HISS gives LuNiSi (space group I41md) (on the lattice of CeNiSi) a DOS within ~0.2 eV of EF of 0.426 states/eV per atom.

r2SCAN gives zinc tungstate (space group I41/a) a directional harmonic mean hole mass ⟨1/mh*⟩⁻¹ of 2.831 m0.

PET-OMat-S (machine-learned potential) predicts that HfTi2Cr2N5 (space group R3m) (+0.8% biaxial strain in the (0001) plane) has an average volume per atom of 9.8 Å3/atom.

TPSSh gives AgCdInSe3 (space group P1) (Cm order with 71% unlike pairs) a computed E_gap of 0.60 eV.